{"formula": "Ga3P2As", "sg": "P6_3mc, hexagonal", "case": "point defect Hg(Ga) (next to 1 As and 3 P), 1 in 24", "xc": "PBEsol+D3", "remark": "doubtful: the moment doesn't fit the electron count, so bands are partly filled on this k-mesh", "net spin moment of the cell [μB]": 0.555, "largest spin moment on one atom [μB]": 0.089}
{"formula": "Mg2Pd4AuBi", "sg": "R-3m, rhombohedral", "case": "(11-20) surface plane, 4.5 Å film", "xc": "AM05", "remark": "doubtful: it includes the strain energy of another functional's geometry", "surface energy [J/m²]": 1.09}